rev-vdW-DF2 predicts that a bilayer of α-In2Se3 (fourfold side down) on α-In2Se3 (fourfold side up) sliding from AcBbA BcCaB to AcBbA CaAbC stacking (sites lettered from the bottom, anions in capitals) (remark: not checked against measurements) has a 2D elastic tensor component C11 of one layer of 66.2 N/m and a 2D elastic tensor component C12 of one layer of 25.6 N/m.
DFT (LDA) gives an R-type H-MoTe2 homobilayer undergoing interlayer translation from AbA BcB to AbA CaC registry (-2% equibiaxial strain, bottom-up stacking notation, uppercase anions) (remark: not checked against measurements) a 2D elastic tensor component C11 of one layer of 113.6 N/m and a 2D elastic tensor component C12 of one layer of 22.4 N/m.